DFT results

Crystal, Theory, Remark, Rate per path of hopping in the easiest direction (25 °C) [s⁻¹], Rate per path of hopping in the easiest direction (100 °C) [s⁻¹], Rate per path of hopping in the easiest direction (250 °C) [s⁻¹], Rate per path of hopping in the easiest direction (400 °C) [s⁻¹]
W monomer on Ta(110) with a quarter of the first-layer atoms replaced by Pt, transition-state theory on RPBE with r2SCAN+rVV10's prefactor, not checked against measurements; the added element's arrangement is assumed, 3.5e-14, 6.1e-09, 0.0057, 12
a single N adatom on W(211), transition-state theory on RPBE with PBEsol's prefactor, the same calculation in r2SCAN+rVV10 missed its lab check on barriers, 0.054, 39, 73000, 4.8e+06